Computed values

Q: What does DFT-r2SCAN give for a neutral native Al interstitial in tetragonal Ba₂MgZn₃Al₄ in P4̄m2, No. 115 (calculated in a cell of 30 atoms)?
A: The electronic DOS in a window of about ±0.4 eV centered on the Fermi energy is 0.378 states/eV per atom.

Task: estimate the DFT-HSE06 result for rhombohedral BaSrPbV₂O₈ in R3m, No. 160.
Answer: theoretical E_gap 5.02 eV

Task: estimate the PET-MAD-S 1.6 (machine-learned potential) result for a neutral Nb vacancy in NbV2 in Fd-3m (24-atom cell, Nb-rich).
Answer: energy of formation 4.98 eV

Q: What does DFT-r2SCAN give for a neutral missing P atom (site 3 of 3) in trigonal In₄NP₃ in P3m1, No. 156 (pure-element reservoirs, 32-atom supercell) (remark: doubtful)?
A: The energy of formation is 2.29 eV.